| formula | space group | system | method | lowest optical-branch frequency at the BZ center (negative for an imaginary mode) [cm-1] |
|---|---|---|---|---|
| hexagonal S2 Zr1 | P63mc | ε_biax = -3% in the (0001) plane | r2SCAN+D3(BJ) | 24.44 |